Simulation summary

| compound | space group | system | method | remark | result |
|---|---|---|---|---|---|
| Yb2SnGe2 | P4/mbm | neutral Ge vacancy, 30-atom cell, from the pure elements | PET-OMat-S (machine-learned potential) | - | E_form 1.12 eV |
| ordered Sc0.4In0.2Al0.4N | Imm2 | neutral V_Al (site 2 of 2), 50 atoms/cell | r2SCAN+D3(BJ)-ATM | doubtful: the moment doesn't fit the electron count, so bands are partly filled on this k-mesh | net magnetic moment of the simulation cell (spin only) 2.846 Bohr magnetons; max. atomic spin moment ms 0.508 Bohr magnetons |
| Y4S3O4 | Amm2 | F_O (site 2 of 3), substituted fraction x = 1/12 | PBEsol | doubtful | net magnetic moment of the simulation cell (spin only) 1 Bohr magnetons; max. atomic spin moment ms 0.155 Bohr magnetons |
| PdNiIn3 intermetallic | P-3m1 | (11-20) slab, d_slab = 6.7 Å | HSE12s | doubtful | DOS within ~0.2 eV of EF 0.393 states/eV per atom |